Calculated properties

At the GGA-PBEsol level, the (100) surface of FeNiB2 (Pmn21) (6.1 Å film) (remark: doubtful) shows a mean nearest-neighbor separation of 1.921 Å, a film thickness measured between the outermost atomic centers of 4.651 Å and a shortest interatomic distance d_min of 1.794 Å. According to GGA-PBEsol, the (11-20) facet of hexagonal ZnTe (#186) (6.4 Å film) has a mean nearest-neighbor separation of 2.581 Å, a film thickness measured between the outermost atomic centers of 4.624 Å and a shortest interatomic distance d_min of 2.562 Å. According to GGA-PBEsol, the (11-20) facet of ordered Cd0.5Mg0.5S0.5Te0.5 (#156) (6.5 Å film) has a mean nearest-neighbor separation of 2.506 Å, a film thickness measured between the outermost atomic centers of 4.970 Å and a shortest interatomic distance d_min of 2.368 Å. According to GGA-PBE, the (11-20) facet of ordered AlP0.6Sb0.4 (#160) (8.2 Å film) has a mean nearest-neighbor separation of 2.420 Å, a film thickness measured between the outermost atomic centers of 7.361 Å and a shortest interatomic distance d_min of 2.334 Å. At the GGA-PBE level, a (010) film of TaW (about 12 Å thick ({110} on the underlying cubic axes), with Nb for the outermost Ta) shows a mean nearest-neighbor separation of 2.758 Å, a height difference Δz between the highest and lowest atoms of 9.268 Å and a nearest-neighbor distance between a substituted site and the rest of the film of 2.801 Å. According to GGA-PBE, the (100) facet of CoNi2Si6 (#139) (7.6 Å film) has a mean nearest-neighbor separation of 2.324 Å, a film thickness measured between the outermost atomic centers of 5.855 Å and a shortest interatomic distance d_min of 2.274 Å. According to GGA-PBEsol, the (101) facet of Bi2O2Se (#139) (3.7 Å film) has a mean nearest-neighbor separation of 2.283 Å, a film thickness measured between the outermost atomic centers of 1.977 Å and a shortest interatomic distance d_min of 2.121 Å. According to PBE+D3(BJ), a two-dimensional (2D) nanosheet of In6TeSSe4 (#8) (2 layers) has a mean nearest-neighbor separation of 2.679 Å, a height difference Δz between the highest and lowest atoms of 25.54 Å and an average interlayer spacing of 13.33 Å. According to GGA-PBE, the (001) facet of Mn2AlSb (#4) (9.9 Å film) has a mean nearest-neighbor separation of 2.583 Å, a film thickness measured between the outermost atomic centers of 9.276 Å and a shortest interatomic distance d_min of 2.535 Å. At the r²SCAN level, the (100) surface of NbP2 (C2/m) (3.9 Å film) shows a mean nearest-neighbor separation of 2.298 Å, a film thickness measured between the outermost atomic centers of 2.027 Å and a shortest interatomic distance d_min of 2.010 Å. According to r²SCAN+D3(BJ), a two-dimensional (2D) nanosheet of 3R-TaS2 (4 layers) has a mean nearest-neighbor separation of 2.467 Å, a height difference Δz between the highest and lowest atoms of 21.50 Å and an average interlayer spacing of 6.130 Å. According to GGA-PBEsol, the (11-20) surface of NiAl7 (P-6m2) (7.1 Å film) has a mean nearest-neighbor separation of 2.596 Å, a film thickness measured between the outermost atomic centers of 5.656 Å and a shortest interatomic distance d_min of 2.316 Å. At the r²SCAN level, the (11-20) facet of K2PtC2 (#164) (7.6 Å film) shows a mean nearest-neighbor separation of 2.033 Å, a film thickness measured between the outermost atomic centers of 5.067 Å and a shortest interatomic distance d_min of 1.269 Å. According to GGA-PBEsol, the (001) facet of RhCo2 (#71) (15.4 Å film) has a mean nearest-neighbor separation of 2.480 Å, a film thickness measured between the outermost atomic centers of 13.83 Å and a shortest interatomic distance d_min of 2.447 Å. According to GGA-PBE, the (11-20) surface of InGaAl2N4 (P3m1) (4.9 Å film) has a mean nearest-neighbor separation of 1.886 Å, a film thickness measured between the outermost atomic centers of 3.680 Å and a shortest interatomic distance d_min of 1.808 Å. According to GGA-PBE, a film with its surfaces parallel to the (001) planes of LaBi (about 10 Å thick, with Y for the outermost La) has a mean nearest-neighbor separation of 3.200 Å, a height difference Δz between the highest and lowest atoms of 6.701 Å and a nearest-neighbor distance between a substituted site and the rest of the film of 3.063 Å. At the GGA-PBEsol level, the (110) surface of FeAl (Pm-3m) (8.0 Å film) shows a mean nearest-neighbor separation of 2.476 Å, a film thickness measured between the outermost atomic centers of 6.542 Å and a shortest interatomic distance d_min of 2.462 Å. At the r²SCAN level, the (010) facet of ordered Zr0.5Ti0.5O2 (#11) (5.8 Å film) shows a mean nearest-neighbor separation of 1.860 Å, a film thickness measured between the outermost atomic centers of 5.132 Å and a shortest interatomic distance d_min of 1.801 Å. At the GGA-PBEsol level, the (110) facet of Ti5Te2Se2 (#12) (10.0 Å film) shows a mean nearest-neighbor separation of 2.551 Å, a film thickness measured between the outermost atomic centers of 8.385 Å and a shortest interatomic distance d_min of 2.413 Å. According to GGA-PBEsol, the (11-20) facet of Li2AuAlAs2 (#160) (8.5 Å film) has a mean nearest-neighbor separation of 2.502 Å, a film thickness measured between the outermost atomic centers of 7.423 Å and a shortest interatomic distance d_min of 2.415 Å. At the GGA-PBE level, the (110) facet of L10 PtZn (12.2 Å film) shows a mean nearest-neighbor separation of 2.669 Å, a film thickness measured between the outermost atomic centers of 10.36 Å and a shortest interatomic distance d_min of 2.621 Å. According to GGA-PBEsol, a (100) film of AlCu (about 11 Å thick, with In for the outermost Al) has a mean nearest-neighbor separation of 2.541 Å, a height difference Δz between the highest and lowest atoms of 11.39 Å and a nearest-neighbor distance between a substituted site and the rest of the film of 2.680 Å. According to GGA-PBE, the (11-20) surface of hcp Ag (P63/mmc) (8.8 Å film) has a mean nearest-neighbor separation of 2.855 Å, a film thickness measured between the outermost atomic centers of 7.150 Å and a shortest interatomic distance d_min of 2.850 Å. At the GGA-PBEsol level, the (110) facet of rock salt ZnO (7.5 Å film) shows a mean nearest-neighbor separation of 2.057 Å, a film thickness measured between the outermost atomic centers of 5.911 Å and a shortest interatomic distance d_min of 2.037 Å. At the r²SCAN+D3(BJ) level, a sheet of NbSnS3Se (Cm) (1 layer) shows a mean nearest-neighbor separation of 2.475 Å, a height difference Δz between the highest and lowest atoms of 3.216 Å, a lattice parameter a of 3.595 Å and a lattice parameter b of 13.12 Å. At the GGA-PBE level, the (101) surface of KInTe2 (I4/mcm) (8.5 Å film) shows a mean nearest-neighbor separation of 2.966 Å, a film thickness measured between the outermost atomic centers of 6.928 Å and a shortest interatomic distance d_min of 2.652 Å. According to PBE+D3(BJ), a two-dimensional (2D) nanosheet of ordered In0.5Ga0.5Se (#156) (2 layers) has a mean nearest-neighbor separation of 2.571 Å, a height difference Δz between the highest and lowest atoms of 13.27 Å and an average interlayer spacing of 8.152 Å. According to GGA-PBE, the (010) facet of ordered Mg0.25Cd0.25Zn0.5Te (#8) (9.0 Å film) has a mean nearest-neighbor separation of 2.679 Å, a film thickness measured between the outermost atomic centers of 7.330 Å and a shortest interatomic distance d_min of 2.615 Å. According to PBE+D3(BJ), a two-dimensional (2D) nanosheet of ordered InSe0.5S0.5 (#8) (1 layer) has a mean nearest-neighbor separation of 2.573 Å, a height difference Δz between the highest and lowest atoms of 5.506 Å, a lattice parameter a of 3.938 Å and a lattice parameter b of 20.43 Å. According to GGA-PBE, the (110) facet of MoReS2Te2 (#44) (10.2 Å film) has a mean nearest-neighbor separation of 2.474 Å, a film thickness measured between the outermost atomic centers of 9.389 Å and a shortest interatomic distance d_min of 2.287 Å. At the PBE+D3(BJ) level, a two-dimensional (2D) nanosheet of SnSSe (#164) (3 layers) shows a mean nearest-neighbor separation of 2.642 Å, a height difference Δz between the highest and lowest atoms of 14.91 Å and an average interlayer spacing of 5.916 Å. According to GGA-PBE, the (0001) facet of NbMo2 (#164) (8.4 Å film) has a mean nearest-neighbor separation of 2.612 Å, a film thickness measured between the outermost atomic centers of 6.875 Å and a shortest interatomic distance d_min of 2.466 Å.